First-principles data

orthorhombic GeAs₂ in No. 55 by r2SCAN + SOC (remark: The undoped crystal's own electrons and holes change the coefficient by 10 μV/K or more up to 10¹⁸ per cm³ at 900 K, and the second set's often at heavier doping and lower temperature too. Those values hang on the gap, and on giving electrons and holes the same relaxation time. r2SCAN usually makes a gap too narrow. HSE06 gives these bands a gap of 1.24 eV) -> Seebeck coefficient at zero doping and T = 600 K -423 uV/K, Seebeck coefficient at zero doping and T = 900 K -296 uV/K
orthorhombic HgAg₂GeSe₂S₂ in No. 42 by r2SCAN + SOC (remark: The undoped crystal's own electrons and holes change the coefficient by 10 μV/K or more up to 10¹⁸ per cm³ at 300 K, up to 10¹⁹ at 600 K and up to 10²⁰ at 900 K, and the second set's often at heavier doping and lower temperature too. Those values, of which some even have their sign reversed, hang on the gap, and on giving electrons and holes the same relaxation time. r2SCAN usually makes a gap too narrow. HSE06 gives these bands a gap of 0.82 eV) -> thermoelectric power of the undoped crystal parallel to the c axis at 300 K -319 uV/K, thermoelectric power of the undoped crystal parallel to the c axis at 600 K -170 uV/K, thermoelectric power of the undoped crystal parallel to the c axis at 900 K -128 uV/K
wurtzite InSb in No. 186 by r2SCAN + SOC (remark: The undoped crystal's own electrons and holes change the coefficient by 10 μV/K or more up to 10¹⁹ per cm³ at 300 K, up to 10¹⁹ at 600 K and up to 10¹⁹ at 900 K, and the second set's often at heavier doping and lower temperature too. Those values, of which some even have their sign reversed, hang on the gap, and on giving electrons and holes the same relaxation time. r2SCAN can close a real gap. HSE06 gives these bands a gap of 0.12 eV) -> Seebeck coefficient at zero doping and T = 300 K -78 uV/K, Seebeck coefficient at zero doping and T = 600 K -82 uV/K, Seebeck coefficient at zero doping and T = 900 K -101 uV/K
rhombohedral ErHCl in No. 166 by DFT-HSE06 -> intrinsic Seebeck coefficient along the a axis at 300 K -21 uV/K, intrinsic Seebeck coefficient along the a axis at 600 K -29 uV/K, intrinsic Seebeck coefficient along the a axis at 900 K -32 uV/K, thermoelectric power of the undoped crystal parallel to the c axis at 300 K -51 uV/K, thermoelectric power of the undoped crystal parallel to the c axis at 600 K -89 uV/K, thermoelectric power of the undoped crystal parallel to the c axis at 900 K -112 uV/K
NdAuGe in P63mc by r2SCAN + SOC (remark: The undoped crystal's own electrons and holes change the coefficient by 10 μV/K or more up to 10²⁰ per cm³ at 300 K, up to 10²¹ at 600 K and up to 10²¹ at 900 K, and the second set's often at heavier doping and lower temperature too. Those values, of which some even have their sign reversed, hang on the overlap, and on giving electrons and holes the same relaxation time. r2SCAN can close a real gap) -> Seebeck coefficient at zero doping and T = 300 K -9 uV/K, Seebeck coefficient at zero doping and T = 600 K -13 uV/K, Seebeck coefficient at zero doping and T = 900 K -14 uV/K
MgAl2Se4 in R-3m by r2SCAN + SOC -> intrinsic Seebeck coefficient along the a axis at 900 K -761 uV/K, thermoelectric power of the undoped crystal parallel to the c axis at 900 K -1020 uV/K
tetragonal Ta₂La₂CaN₆ in No. 139 by r2SCAN + SOC (remark: The undoped crystal's own electrons and holes change the coefficient by 10 μV/K or more up to 10¹⁸ per cm³ at 300 K, up to 10¹⁹ at 600 K and up to 10²⁰ at 900 K, and the second set's often at heavier doping and lower temperature too. Those values, of which some even have their sign reversed, hang on the gap, and on giving electrons and holes the same relaxation time. r2SCAN usually makes a gap too narrow. HSE06 gives these bands a gap of 0.78 eV) -> intrinsic Seebeck coefficient along the a axis at 300 K -309 uV/K, intrinsic Seebeck coefficient along the a axis at 600 K -189 uV/K, intrinsic Seebeck coefficient along the a axis at 900 K -143 uV/K, thermoelectric power of the undoped crystal parallel to the c axis at 300 K -501 uV/K, thermoelectric power of the undoped crystal parallel to the c axis at 600 K -516 uV/K, thermoelectric power of the undoped crystal parallel to the c axis at 900 K -558 uV/K
orthorhombic GaPtCuO₄ in No. 74 by r2SCAN + SOC (remark: The undoped crystal's own electrons and holes change the coefficient by 10 μV/K or more up to 10¹⁹ per cm³ at 600 K and up to 10²⁰ at 900 K, and the second set's often at heavier doping and lower temperature too. Those values, of which some even have their sign reversed, hang on the gap, and on giving electrons and holes the same relaxation time. r2SCAN usually makes a gap too narrow. HSE06 gives these bands a gap of 1.43 eV; The holes are so heavy that they may hop rather than move in bands, which the calculation assumes) -> intrinsic Seebeck coefficient along the a axis at 300 K -660 uV/K, intrinsic Seebeck coefficient along the a axis at 600 K -381 uV/K, intrinsic Seebeck coefficient along the a axis at 900 K -309 uV/K, undoped b-axis Seebeck coefficient at 300 K -672 uV/K, undoped b-axis Seebeck coefficient at 600 K -377 uV/K, undoped b-axis Seebeck coefficient at 900 K -310 uV/K
monoclinic AgGeSiP₃ in No. 8 by r2SCAN + SOC (remark: The undoped crystal's own electrons and holes change the coefficient by 10 μV/K or more up to 10²⁰ per cm³ at 300 K, up to 10²⁰ at 600 K and up to 10²⁰ at 900 K, and the second set's often at heavier doping and lower temperature too. Those values, of which some even have their sign reversed, hang on the overlap, and on giving electrons and holes the same relaxation time. r2SCAN can close a real gap. HSE06 gives these bands a gap of 0.31 eV) -> Seebeck coefficient S of the undoped material in its most conductive direction at 300 K -28 uV/K, Seebeck coefficient S of the undoped material in its most conductive direction at 600 K -53 uV/K, Seebeck coefficient S of the undoped material in its most conductive direction at 900 K -61 uV/K, intrinsic S at T = 300 K along the principal axis with the second-largest σ -77 uV/K, intrinsic S at T = 600 K along the principal axis with the second-largest σ -82 uV/K, intrinsic S at T = 900 K along the principal axis with the second-largest σ -84 uV/K
CuGa3As2Se2 in P-4m2 by r2SCAN + SOC (remark: The undoped crystal's own electrons and holes change the coefficient by 10 μV/K or more up to 10¹⁹ per cm³ at 600 K and up to 10²⁰ at 900 K, and the second set's often at heavier doping and lower temperature too. Those values, of which some even have their sign reversed, hang on the gap, and on giving electrons and holes the same relaxation time. r2SCAN usually makes a gap too narrow. HSE06 gives these bands a gap of 0.91 eV) -> Seebeck coefficient at zero doping and T = 300 K -360 uV/K, Seebeck coefficient at zero doping and T = 600 K -179 uV/K, Seebeck coefficient at zero doping and T = 900 K -145 uV/K
CaMoN3 in C2/m by HSE06 + SOC -> Seebeck coefficient S of the undoped material in its most conductive direction at 900 K 170 uV/K, intrinsic S at T = 900 K along the principal axis with the second-largest σ 167 uV/K, intrinsic thermopower along the third most conductive direction at 900 K -675 uV/K
tetragonal PtSrGe₃ in No. 107 by r2SCAN + SOC (remark: The undoped crystal's own electrons and holes change the coefficient by 10 μV/K or more up to 10²¹ per cm³ at 300 K, up to 10²¹ at 600 K and up to 10²¹ at 900 K, and the second set's often at heavier doping and lower temperature too. Those values, of which some even have their sign reversed, hang on the overlap, and on giving electrons and holes the same relaxation time. HSE06 gives these bands no gap) -> intrinsic Seebeck coefficient along the a axis at 300 K -4 uV/K, intrinsic Seebeck coefficient along the a axis at 600 K -10 uV/K, intrinsic Seebeck coefficient along the a axis at 900 K -17 uV/K, thermoelectric power of the undoped crystal parallel to the c axis at 300 K 1 uV/K, thermoelectric power of the undoped crystal parallel to the c axis at 600 K 3 uV/K, thermoelectric power of the undoped crystal parallel to the c axis at 900 K 6 uV/K
triclinic SnIn₅Sb₃Te in No. 1 by r2SCAN + SOC (remark: The undoped crystal's own electrons and holes change the coefficient by 10 μV/K or more up to 10¹⁹ per cm³ at 300 K, up to 10¹⁹ at 600 K and up to 10²⁰ at 900 K, and the second set's often at heavier doping and lower temperature too. Those values, of which some even have their sign reversed, hang on the gap, and on giving electrons and holes the same relaxation time. r2SCAN usually makes a gap too narrow. HSE06 gives these bands a gap of 0.12 eV) -> Seebeck coefficient at zero doping and T = 300 K -75 uV/K, Seebeck coefficient at zero doping and T = 600 K -62 uV/K, Seebeck coefficient at zero doping and T = 900 K -73 uV/K
monoclinic ordered CuTe₀.₅Se₁.₅ in No. 9 by r2SCAN + SOC (remark: The undoped crystal's own electrons and holes change the coefficient by 10 μV/K or more up to 10¹⁹ per cm³ at 600 K and up to 10²⁰ at 900 K, and the second set's often at heavier doping and lower temperature too. Those values hang on the gap, and on giving electrons and holes the same relaxation time. r2SCAN usually makes a gap too narrow. HSE06 gives these bands a gap of 0.97 eV) -> Seebeck coefficient S of the undoped material in its most conductive direction at 300 K -85 uV/K, Seebeck coefficient S of the undoped material in its most conductive direction at 600 K -39 uV/K, Seebeck coefficient S of the undoped material in its most conductive direction at 900 K -4 uV/K, intrinsic S at T = 300 K along the principal axis with the second-largest σ -304 uV/K, intrinsic S at T = 600 K along the principal axis with the second-largest σ -76 uV/K, intrinsic S at T = 900 K along the principal axis with the second-largest σ 17 uV/K
monoclinic GaCuTeSe in No. 9 by r2SCAN + SOC (remark: The undoped crystal's own electrons and holes change the coefficient by 10 μV/K or more up to 10¹⁹ per cm³ at 900 K, and the second set's often at heavier doping and lower temperature too. Those values hang on the gap, and on giving electrons and holes the same relaxation time. r2SCAN usually makes a gap too narrow. HSE06 gives these bands a gap of 1.26 eV) -> Seebeck coefficient S of the undoped material in its most conductive direction at 300 K -733 uV/K, Seebeck coefficient S of the undoped material in its most conductive direction at 600 K -405 uV/K, Seebeck coefficient S of the undoped material in its most conductive direction at 900 K -279 uV/K, intrinsic S at T = 300 K along the principal axis with the second-largest σ -674 uV/K, intrinsic S at T = 600 K along the principal axis with the second-largest σ -383 uV/K, intrinsic S at T = 900 K along the principal axis with the second-largest σ -262 uV/K
tetragonal ZnNaP in No. 129 by r2SCAN + SOC (remark: The undoped crystal's own electrons and holes change the coefficient by 10 μV/K or more up to 10¹⁸ per cm³ at 900 K, and the second set's often at heavier doping and lower temperature too. Those values hang on the gap, and on giving electrons and holes the same relaxation time. r2SCAN usually makes a gap too narrow. HSE06 gives these bands a gap of 1.75 eV) -> intrinsic Seebeck coefficient along the a axis at 600 K -280 uV/K, intrinsic Seebeck coefficient along the a axis at 900 K -164 uV/K, thermoelectric power of the undoped crystal parallel to the c axis at 600 K 362 uV/K, thermoelectric power of the undoped crystal parallel to the c axis at 900 K 224 uV/K